DFT results

## Ba4PtPd [C2/m]
DFT (r2SCAN) results
a-axis length: 17.16 Å
b: 4.588 Å
cell length c: 7.962 Å
crystallographic density D_x: 5.078 g/cm³
average nearest-neighbor distance: 3.136 Å
interaxial angle β in the conventional cell: 117.4 degrees

## CuSbSeTe [R-3m]
HSE06+D3(BJ) results
calculated E_g (direct): 0.961 eV

## Cl3 Pu1, two-dimensional structure
HSE12 results
maximum local spin moment: 4.968 Bohr magnetons

## Fe1 In1 Lu2 [P4/mmm], at the lattice parameters of Sc2FeIn
OFR2 results
density of states within about 0.2 eV of the Fermi energy: 0.406 states/eV per atom
mean Fermi velocity ⟨v_F⟩: 4.798 10⁵ m/s

## inverse Heusler Fe2CoSi [F-43m], +2% equibiaxial strain in (001)
DFT (PBEsol) results
density of states within about 0.2 eV of the Fermi energy: 0.409 states/eV per atom
mean Fermi velocity ⟨v_F⟩: 4.032 10⁵ m/s
near-E_F spin polarization: 34.04 %
maximum local spin moment: 2.595 Bohr magnetons
magnetocrystalline anisotropy per atom (positive favours an easy axis over an easy plane): -0.013 meV per atom
magnetocrystalline anisotropy energy density (positive for an easy axis): -0.197 MJ/m³

## As1 Ga2 Sb1 [Fdd2], I-4-ordered
DFT (PBEsol) results
V/N: 25 A^3/atom

## Al2 Co1 Ni1 [P21/m]
DFT (PBEsol) results
density of states within about 0.2 eV of the Fermi energy: 0.642 states/eV per atom
shear modulus (VRH average): 66.14 GPa
polycrystalline Young's modulus (Hill): 174.7 GPa
Poisson's ratio (Voigt–Reuss–Hill average): 0.321
aggregate compressional wave velocity V_P: 6.499 km/s
polycrystalline shear wave velocity: 3.340 km/s

## Al1 As1 Ga3 Sb3 [P3m1], +1% equibiaxial strain in (0001)
PET-OMat-S (machine-learned potential) results
V/N: 29 A^3/atom

## Cd5Cu [P4/mmm]
TM results
V/N: 19 A^3/atom

## O12 Ta1 Y6 [R-3]
DFT (PBEsol) results
enthalpy of formation: -3.5 eV atom⁻¹

## Br2 Xe1 [I4/mmm]
rVV10 results
remark: doubtful
orientationally averaged effective hole mass (harmonic average): 2.670 m_e

## Ge1 O14 Sc4 Si3 [R-3m]
DFT (LDA) results
remark: doubtful: it includes the strain energy of another functional's geometry
enthalpy of formation: -3.4 eV atom⁻¹

## Br4 K1 Sb1 [C2/m]
r²SCAN+D3(BJ) results
remark: doubtful
conduction-band effective mass: 0.69 m_e

## KF [Fm-3m]
DFT (LDA) results
remark: doubtful
orientationally averaged effective hole mass (harmonic average): 2.403 m_e

## Ru3Co4Ni [Pm]
DFT (r2SCAN) results
density of states within about 0.2 eV of the Fermi energy: 1.145 states/eV per atom
near-E_F spin polarization: -25.74 %
maximum local spin moment: 1.854 Bohr magnetons

## Ca1 N2 Si1 [I-42d]
hybrid DFT (HSE06) results
enthalpy of formation: -1.3 eV atom⁻¹